Computed values

With HSE06, we obtain for Sc₂InGa₂N₅ (space group C2/m, No. 12) a calculated minimum vertical band gap of 3.310 eV.
Calculations on Co₂Sn₃Pb (space group Fmm2, No. 42) (at 2 gigapascals) with r2SCAN yield a volume per atom of 18 Å3/atom.
Calculations on Ta₂Mo (space group P4/mmm, No. 123) with r2SCAN yield a D(E) averaged from about 0.2 eV below to about 0.2 eV above EF of 0.885 states/eV per atom, a free-carrier plasma energy averaged over all directions of 6.767 eV, a free-carrier plasma energy in the ab plane of 7.469 eV, a free-carrier plasma energy in the c direction of 5.080 eV, a directionally averaged resistivity–mean free path product of 6.905 10⁻¹⁶ Ω m² and a ρλ perpendicular to the c-axis of 5.617 10⁻¹⁶ Ω m².
Calculations on LiK2BiBr6 (space group R3) with r2SCAN yield a hole effective mass mh* harmonically averaged over directions of 1.980 m_0, a shear modulus (VRH average) of 4.93 GPa, a polycrystalline Young's modulus (Hill) of 13.47 GPa, a C11 of 29.59 GPa and a C12 of 18.20 GPa.
Calculations on high-temperature hexagonal barium aluminate with MACE-MPA-0 (machine-learned potential) yield a softest optical mode frequency at q = 0 (negative if unstable) of 59.66 1/cm.
Calculations on Sr₂CaS₃ (space group P3̄m1, No. 164) with PET-OMAD-S (machine-learned potential) yield a C44 of 42.96 GPa, a Poisson's ratio from the Hill-averaged bulk and shear moduli of 0.242, a longitudinal wave velocity of the polycrystalline aggregate of 5.406 km s⁻¹, a polycrystalline shear wave velocity of 3.153 km s⁻¹ and a θD^el of 355.5 K.
Calculations on Ba₂Zn₂SiGe (space group P6̄m2, No. 187) with PET-MAD-S 1.6 (machine-learned potential) yield a formation energy from the elements of -0.6 eV per atom.
Calculations on ordered In₀.₂₅Al₀.₇₅N (space group Pmm2, No. 25) with HISS yield a calculated minimum vertical band gap of 4.268 eV.